DFT results

Within DFT (r2SCAN), Sc3Zn8 [Immm] is found to have a per-atom electron population of the occupied Sc(3d) states of 2.2, a band center ε_3d − EF of occupied Sc states of -1.68 eV, a per-atom electron population of the occupied Zn(3d) states of 10 and a band center ε_3d − EF of occupied Zn states of -7.47 eV.

BiMoO4 [Cmcm] was studied in r2SCAN+U, where its average net Bader charge per Bi atom equals 2.00 e, its average net Bader charge per Mo atom equals 2.68 e and its average net Bader charge per O atom equals -1.17 e.

Co3Ni2 [R-3m] was studied in DFT (r2SCAN), where its formation energy from the elements equals 0.01 eV/atom.

YIrH6 [R-3m] was studied in DFT (r2SCAN), where its B0 equals 85 GPa.

Within r2SCAN+U, K2VF5·H2O [C2/c] is found to have a formation energy from the elements of -2.63 eV/atom.

Within r2SCAN+rVV10, LaIn2Bi [P4/mmm] is found to have an In–In nearest-neighbor distance of 3.37 Å and a La–Bi nearest-neighbor distance of 3.37 Å.

Within DFT (r2SCAN), Y2Pd3Al9 [C2/c] is found to have an electric field gradient Vzz at Y of -0.96 ×10²¹ V/m² and an Y-site field-gradient asymmetry parameter of 0.49.

Within DFT (r2SCAN), La2Co2Al [Cmmm] is found to have a lanthanum 5d density of states at the Fermi energy per eV per lanthanum atom of 0.43, a lanthanum 4f density of states at the Fermi energy per eV per lanthanum atom of 0.079, a cobalt 3d density of states at the Fermi energy per eV per cobalt atom of 0.31 and an aluminum 3p density of states at the Fermi energy per eV per aluminum atom of 0.52.

Cs2RbIrO4 [I-4m2] was studied in DFT (r2SCAN), where its formation energy from the elements equals -1.35 eV/atom.

CoB [I41/amd] was studied in DFT (r2SCAN), where its resistivity–mean free path product along the worst axis equals 30.8 ×10⁻¹⁶ Ω m² and its current spin polarisation P equals -2 %.

Within DFT (r2SCAN), BaSnRuO6 [P-31c] is found to have a pressure coefficient of the band gap dE_g/dP of 2.8 meV/GPa, a computed band gap volume deformation potential of -0.21 eV, a computed volume deformation potential of the minimum direct band gap of -0.16 eV, a logarithmic volume derivative of the magnetic moment of 0.15 and a K of 76.5 GPa.

Ba2Pt4GaSb3 [P-4m2] was studied in DFT (r2SCAN), where its Pt–Ga nearest-neighbor distance equals 2.65 Å, its Pt–Sb nearest-neighbor distance equals 2.65 Å and its Ba–Ga nearest-neighbor distance equals 3.54 Å.